Simulation summary

Formula; Symmetry; System; Theory; Computed energy band gap [eV]
tetragonal Ruddlesden-Popper Sr3Hf2O7; -; at 3 GPa; DFT-HSE06; 5.25
MgZnSi2As4; I-4, No. 82; -3.6% uniaxial strain along [110]; PW91; 1.08